{"compound": "RbMgAuSe2", "space_group": "Cmme", "method": "r2SCAN+rVV10", "average volume per atom [Å³/atom]": 27.6}
{"compound": "MnInWO6", "space_group": "P42nm, #102", "method": "r2SCAN+U", "average volume per atom [Å³/atom]": 11.6}
{"compound": "Sr2Au3Ga4Ge", "space_group": "P-4m2, #115", "method": "r²SCAN", "average volume per atom [Å³/atom]": 21.4}
{"compound": "LaScZn10", "space_group": "Pmmm, #47", "method": "r²SCAN", "average volume per atom [Å³/atom]": 16.7}